Calculated properties

crystal & case & method & remark & result \\
\hline
Si3Ge (P-4m2) with B on 1.56% of the Ge sites (1.9×10²⁰ cm⁻³) & ordered alloy, periodic array of neutral dopants, at the undoped r2SCAN lattice, no spin-orbit coupling & TASK on r²SCAN geometries & not checked against measurements & impurity scattering potential for holes (rms matrix element times cell volume) at q = 0.40 Å⁻¹ and 0.08 eV from the valence band edge 71 eV Å³ \\
gallium(III) phosphide & point defect Pᵢ, charge -1, atom: P with 1 P at 2.12 Å and 2 Ga at 2.25 to 2.29 Å, part of the defect & HSE06 ΔSCF on r²SCAN geometries & such values missed their lab check, which had only other elements & ΔE_B(P 2p) relative to the perfect crystal -1.39 eV \\
gaseous RuCl2(CO)3⁺ & doublet, cation of: tricarbonyldichlororuthenium & ωB97X-D3(BJ) & - & Hirshfeld charge q(Ru) 0.52 e; Hirshfeld charge on each Cl atom -0.08 e; least positive net Hirshfeld charge on one coordinated CO 0.19 e; maximum Hirshfeld partial charge among the CO ligands 0.22 e; spin population (Hirshfeld) of the ruthenium atom 0.54; Hirshfeld ρ_s per Cl atom 0.23 \\
reaction Mo(PhEt)2* → Mo(cyclo[C(CHCH3)CHCHCHCHCH])(PhEt)* + H* on Mo(110) precovered with 4.6 H per nm² & 1.75 nm² cell, PhEt: ethylbenzene & harmonic transition-state theory on rev-vdW-DF2 & this method missed its lab check on clean surfaces' barriers; any barrier to entering the layer is left out; may be too fast, as any rise to the separated fragments isn't counted & log10 of the probability of reaction per impinging gas molecule at 300 °C, provided the layer does not block it 0.0 \\